PET-MAD-S 1.6 (machine-learned potential) gives TaVCN (space group P4/mmm) an elastic modulus C44 of 81.49 GPa, a Voigt-Reuss-Hill Poisson ratio ν_VRH of 0.305, a longitudinal acoustic velocity (polycrystalline average) of 6.564 km/s, a transverse acoustic velocity v_T in polycrystalline form of 3.477 km/s and an elastic-constant Debye temperature T_D of 537.4 K.
MACE-MPA-0+D3(BJ) (machine-learned potential) gives ordered In0.5Al1.5O3 (space group R3) an elastic modulus C44 of 106.2 GPa, a Voigt-Reuss-Hill Poisson ratio ν_VRH of 0.271, a longitudinal acoustic velocity (polycrystalline average) of 8.470 km/s, a transverse acoustic velocity v_T in polycrystalline form of 4.750 km/s and an elastic-constant Debye temperature T_D of 742.5 K.
SevenNet-l3i5 (machine-learned potential) predicts that ZnTa2O6 (space group P42/mnm) has an elastic modulus C44 of 69.62 GPa, a Voigt-Reuss-Hill Poisson ratio ν_VRH of 0.318, a longitudinal acoustic velocity (polycrystalline average) of 5.921 km/s, a transverse acoustic velocity v_T in polycrystalline form of 3.062 km/s and an elastic-constant Debye temperature T_D of 447.3 K.
PET-MAD-S 1.6 (machine-learned potential) predicts that ZrHfGeN (space group R3m) has an elastic modulus C44 of 94.32 GPa, a Voigt-Reuss-Hill Poisson ratio ν_VRH of 0.280, a longitudinal acoustic velocity (polycrystalline average) of 5.441 km/s, a transverse acoustic velocity v_T in polycrystalline form of 3.008 km/s and an elastic-constant Debye temperature T_D of 399.6 K.